{"formula": "zinc-blende GaAs", "sg": "F-43m", "case": "Ga on As's site, net spin 3 μB at charge +1 and 2 μB at charge 0", "xc": "HISS", "remark": "the spin is unsure", "mass-weighted displacement ΔQ between the charge states (+1/0) [amu^½ Å]": 2.57, "largest displacement of an atom between the charge states (+1/0) [Å]": 0.12}
{"formula": "β-Si3N4(0001) (NH2: 6.0/nm², NH: 6.0/nm²)", "case": "reaction N-H* + Al2Me6 → N-Al2Me5* + CH4 (first ligand exchange), 1.50 nm² supercell", "xc": "HSE06-D3(BJ)//r2SCAN+rVV10 with a ωB97M-V cluster correction", "remark": "r2SCAN+rVV10 missed its lab check on barriers; a lower path may exist", "activation barrier (from the adsorbed state) [eV]": 1.56, "transition-state energy (relative to the separated reactants) [eV]": 0.29, "reverse barrier (from the adsorbed products) [eV]": 1.37}
{"formula": "amorphous In-Ga-Zn-O (In:Ga:Zn = 2:3:1)", "case": "In atom (bonded to 6 O; 2.66 Å from the defect) at interstitial H (charge -1; as a hydroxyl; nearest metals Ga at 2.5 Å, In at 2.7 Å, Ga at 2.9 Å, In at 2.9 Å and Ga at 3.1 Å)", "xc": "r²SCAN", "remark": "not checked against measurements; a learned potential made the glass; metals trap two of the electrons, and in HSE06 such forms are almost never as stable as charge +1; without the cell's charged background, about 0.2 eV higher per unit of positive charge; with the core hole its sign may differ", "initial-state In 1s binding-energy shift (relative to its element's mean in the defect-free film) [eV]": -0.17, "initial-state In 1s binding-energy shift (relative to the same atom without the defect) [eV]": 0.06}
{"formula": "columbium", "sg": "Im-3m", "case": "Vac_Nb-C_i associate", "xc": "PBEsol + defect scattering theory", "residual resistivity in the dilute limit [μΩ cm per at.%]": 7.75}
{"formula": "nickel disilicide", "sg": "Fm-3m", "case": "one H atom captured by the Ni monovacancy, H coordinated by 2 Si, vacancy formation energy included, H referenced to H2 gas and removed Ni to elemental Ni", "xc": "RPBE on rescaled r2SCAN geometries", "remark": "not checked against measurements", "solution energy (without zero-point energy) [eV]": 3.20, "solution energy (with zero-point energy from r2SCAN) [eV]": 3.23}
{"formula": "Re at an Ni site in a-Ni55W45", "case": "sample mean, one value per site", "xc": "RPBE on r2SCAN geometries", "remark": "the same calculation in r2SCAN missed its lab check; a learned potential made the glass; only 1 site gave a value; sites were chosen for an easy hop of the host's atom", "activation energy of the vacancy hop relative to Ni's own (barrier difference less binding) [eV]": 0.09}
{"formula": "InMe3 adsorbed on AlN(0001), with three F for every four top Al atoms", "case": "molecular adsorption, coverage 1.00 nm⁻²", "xc": "RPBE-D3//r2SCAN+rVV10", "remark": "not checked against measurements; partly dissociated, with a bond stretched by over 18%; the slab has an unscreened polarization field; at best metastable, as a reacted form is lower in r2SCAN+rVV10; a bond of the surface opens", "adsorption energy (negative if bound) [eV]": -2.15}
{"formula": "organosilicate glass (SiCOH) with 25% of the bridging O atoms replaced by CH2 (Si32C16O48H32 supercell)", "case": "reaction Si-C + HBr → Si-Br + H-C of one molecule with one Si-C bond, scission of one 1.87 Å bond chosen for its low-energy product, with 2 O and 2 C around the attacked silicon and 2 H and 2 Si around the leaving carbon, whose other bonds lie 103°, 114° and 116° from it", "xc": "rev-vdW-DF2 on r2SCAN+rVV10 geometries", "remark": "not checked against measurements; the glass is a bond-switching model", "energy of the molecule beside the bond before it reacts (relative to the free gas and the empty glass) [eV]": -0.37}
{"formula": "Mn diffusion along the Σ17 (410)[001] symmetric tilt grain boundary in fcc Cu", "xc": "PBEsol", "remark": "the same calculation in r2SCAN missed its lab check", "energy of the substitutional Mn above the most stable state of Mn there [eV]": 0.00, "energy of the pair of substitutional Mn and a vacancy on Cu sites above the most stable state of Mn there [eV]": 0.43, "energy of the Mn interstitial or interstitialcy above the most stable state of Mn there [eV]": 0.32}
{"formula": "the reaction CH3NH2* → CH2NH2* + H* on Si/Ti-terminated Ti5Si3(0001)", "xc": "r2SCAN+rVV10//rev-vdW-DF2", "remark": "not checked against measurements; run without spin, with rev-vdW-DF2's change with spin added; the program warned about an electronic state", "reaction energy (each species adsorbed separately) [eV]": -1.90}
{"formula": "reaction Si2H6* + F* → SiH3SiH2* + HF* on Si-terminated IrSi(011) (axes b < a < c) precovered with 5.1 F per nm²", "case": "surface cell area 1.57 nm²", "xc": "RPBE//rev-vdW-DF2", "remark": "the barrier may be too high, as the path starts above the reactants' lowest state; the saddle has no imaginary mode on a rigid slab; the clean surface's value is doubtful; DFT didn't follow the whole path", "energy of the transition state less that on the clean surface, both relative to the gas [eV]": 2.07}
{"formula": "erbium-doped HfO2, antipolar orthorhombic phase (Pbca), 6.25% of cation sites doped, 1.56% of oxygen sites vacant as compensation", "case": "epitaxially strained to the (001) plane of the polar phase at -2% biaxial strain, in its own lowest-energy orientation, single Hf30Er2O63 SQS", "xc": "r2SCAN+rVV10", "remark": "not checked against measurements", "energy relative to the polar Pca21 film [meV per formula unit]": -43.7}
{"formula": "α-quartz SiO2", "sg": "P3221", "case": "interstitial B, net spin 1 μB at charge +2 and 0 μB at charge +1, in a metastable form at charge +1", "xc": "r2SCAN + one-dimensional multiphonon theory with HSE06 coupling", "remark": "one charge is never the lowest (negative U); one vibration describes it poorly; the repulsion is overstated; such values missed their lab check badly, and real capture can be far faster", "direct multiphonon capture cross-section at 300 K (hole capture at charge +1) [cm²]": 2.1e-24}
{"formula": "amorphous indium zinc oxide with an atomic In:Zn ratio of 1:1", "case": "In atom (neighbours O at 2.10, 2.14, 2.20, 2.23, 2.26 and 2.39 Å; nearest metal Zn at 2.89 Å; 5.44 Å from the defect) at an O vacancy holding one H (charge 0; as H on metal; the missing O was bonded to 1 In and 2 Zn; nearest metals Zn at 1.8 Å, Zn at 1.9 Å, In at 2.7 Å, Zn at 3.2 Å and Zn at 3.7 Å)", "xc": "LAK on r2SCAN geometries", "remark": "not checked against measurements; a learned potential made the glass; the isotropic part lacks core polarization; this form is never the stable one in HSE06", "isotropic ¹¹⁵In hyperfine coupling [MHz]": 26.9, "principal ¹¹⁵In hyperfine value (smallest in size) [MHz]": 25.9, "principal ¹¹⁵In hyperfine value (middle in size) [MHz]": 26.8, "principal ¹¹⁵In hyperfine value (largest in size) [MHz]": 28.2}
{"formula": "polar orthorhombic (Pca21) HfO2 with La on 12.5% of the cation sites and compensating vacancies on 3.12% of the O sites", "case": "clamped to the polar phase's (001) plane at +2% biaxial strain, in its own lowest orientation, one quasi-random Hf28La4O62 cell", "xc": "r2SCAN+rVV10", "remark": "not checked against measurements", "shortest edge of the pseudocubic cell [Å]": 5.042, "middle edge of the pseudocubic cell [Å]": 5.196, "longest edge of the pseudocubic cell [Å]": 5.374}
{"formula": "the reaction Co(CH2CHCH2)(CO)3* → Co(CH2CHCH2)(CO)2* + CO* on Co/Si-terminated CoSi(100) precovered with 2.6 N(CH3)2 per nm²", "case": "1.56 nm² cell", "xc": "r2SCAN+rVV10//rev-vdW-DF2", "remark": "the same calculation in rev-vdW-DF2 missed its lab check on clean surfaces' barriers; the slab's lower magnetic state isn't used", "energy of the transition state relative to the gas-phase reactant [eV]": -1.64}
{"formula": "tantalum(III) nitride", "sg": "P-62m", "case": "point defect Os_i", "xc": "optB86b-vdW on r2SCAN geometries", "remark": "not checked against measurements; may not be converged with the cell's size", "solution energy (against bulk Os) [eV]": 8.54}
{"formula": "NbN", "sg": "P-6m2", "case": "Mn migration by the vacancy mechanism, on N's site, paired with a vacancy of N", "xc": "r²SCAN", "remark": "not checked against measurements", "solute-vacancy binding energy (positive if they attract) [eV]": 0.51}
{"formula": "the gas-phase ligand exchange W(CH3)6 + AlH3 → WH(CH3)5 + AlH2(CH3)", "xc": "r2SCAN-D4//ωB97X-D3(BJ)", "remark": "not checked against measurements", "reaction enthalpy at 298 K [kJ/mol]": -51.1}
{"formula": "AlP (F-43m) with Ge on 3.12% of the Al sites (7.6×10²⁰ cm⁻³)", "case": "periodic array of neutral dopants, at the undoped r2SCAN lattice, no spin-orbit coupling", "xc": "LAK on r2SCAN geometries", "remark": "the same calculation in HSE06 missed its lab check; the band is ill-defined, so it's taken as rigid; dopant states pin the Fermi level, so the carrier count is an estimate", "Fermi level above the valence band edge [eV]": 2.527}
{"formula": "bare Si0.5Ge0.5(100), with buckled dimers (p(2×2))", "case": "C atom (in C4H10Ga; bonded to 2 H, C and Ga; one of 2 alike) of reacted GaEt3 (split into C4H10Ga (on Ge) and C2H5 (on Si)), coverage 0.82 per nm²", "xc": "r2SCAN on r2SCAN+rVV10 geometries", "remark": "one random arrangement of the alloy; other products may be lower", "Bader charge of C (ground state) [e]": -0.34, "Bader charge of C (with the core hole, counting its charge) [e]": -1.18, "adsorbate's gain of Bader electrons with the core hole (which overstates the charge transfer)": 0.33}
{"formula": "1 Al_Mg + 1 N_O in 16-formula-unit rock-salt MgO", "case": "minimum-energy configuration among those examined, no residual stress, sp. gr. I4mm", "xc": "DD-PBE0 on r2SCAN+rVV10 geometries", "remark": "not checked against measurements", "calculated band gap [eV]": 6.62}
{"formula": "Ru on the Mo site at the (114)[1-10] symmetric tilt grain boundary in C11b MoSi2", "case": "solute swapped for a Mo atom 2.6 Å from the plane of the boundary, one per 0.81 nm² of boundary area", "xc": "r²SCAN", "remark": "not checked against measurements", "segregation energy from a substitutional site in bulk MoSi2 (negative if bound) [eV]": -0.54}
{"formula": "amorphous Ga-Zn oxide (Ga:Zn = 1:1)", "case": "Ga atom (with a share of the trapped electrons; neighbours O at 1.82, 1.87 and 1.99 Å; nearest metal Zn at 2.62 Å; 1.5 Å from the defect) at an O vacancy with one H 2.2 Å away (charge -1; as H on metal; the missing O was bonded to 1 Ga and 3 Zn; the metals nearest to the vacant site are Ga at 1.5 Å, Zn at 1.7 Å, Zn at 1.8 Å, Zn at 2.0 Å and Ga at 3.3 Å)", "xc": "HSE06 ΔSCF on r2SCAN geometries", "remark": "not checked against measurements; a learned potential made the glass; metals trap two of the electrons; without the cell's charged background, about 0.2 eV higher per unit of positive charge", "core-level Ga 2p binding-energy shift (relative to its element's mean in the defect-free film) [eV]": -0.56}